First-principles data

Calculations on Ar bound to a monovacancy in tungsten in Im-3m with RPBE on rescaled r²SCAN geometries (remark: not checked against measurements; the small cell strains the interstitial, raising its energy) yield a log₁₀ c_v for 50% Ar trapping at 100 °C (c_v in vacancies per host atom) of -117.9, a log₁₀ c_v for 50% Ar trapping at 400 °C (c_v in vacancies per host atom) of -65.6 and a log₁₀ c_v for 50% Ar trapping at 800 °C (c_v in vacancies per host atom) of -41.4. With r²SCAN+rVV10 on rescaled r²SCAN geometries, we obtain for Ar trapped at a vacancy of Mo in Mo3Si in Pm-3n (remark: not checked against measurements; the small cell strains the interstitial, raising its energy) a log₁₀ c_v for 50% Ar trapping at 100 °C (c_v in vacancies per host atom) of -96.6, a log₁₀ c_v for 50% Ar trapping at 400 °C (c_v in vacancies per host atom) of -53.7 and a log₁₀ c_v for 50% Ar trapping at 800 °C (c_v in vacancies per host atom) of -33.8. With RPBE on rescaled r²SCAN geometries, we obtain for the bound Ar–vacancy pair, with the vacancy on the N site, in zirconium nitride in Fm-3m (remark: not checked against measurements; the small cell strains the interstitial, raising its energy) a log₁₀ c_v for 50% Ar trapping at 100 °C (c_v in vacancies per host atom) of -55.2, a log₁₀ c_v for 50% Ar trapping at 400 °C (c_v in vacancies per host atom) of -30.5 and a log₁₀ c_v for 50% Ar trapping at 800 °C (c_v in vacancies per host atom) of -19.0. Calculations on the bound Ar–vacancy pair, with the vacancy on the Ni site, in dinickel silicide in Pnma (the lowest of the inequivalent Ni sites) with RPBE on rescaled r²SCAN geometries (remark: not checked against measurements; the whole cell distorts with the interstitial, so it may depend much on the cell's size; the small cell strains the interstitial, raising its energy; includes the vacancy's move to another kind of site) yield a log₁₀ c_v for 50% Ar trapping at 100 °C (c_v in vacancies per host atom) of -40.0, a log₁₀ c_v for 50% Ar trapping at 400 °C (c_v in vacancies per host atom) of -22.2 and a log₁₀ c_v for 50% Ar trapping at 800 °C (c_v in vacancies per host atom) of -13.9.